Computed values

amorphous InGaZnO4 of low density (5.24 g/cm³), Zn atom (bonded to 3 O at 1.89 Å), defect-free, quenched sample 4
functional: r²SCAN
remark: such values missed their lab check; a learned potential made the glass
⁶⁷Zn NMR quadrupolar coupling parameter C_Q: 55.9 MHz
quadrupole asymmetry parameter η: 0.06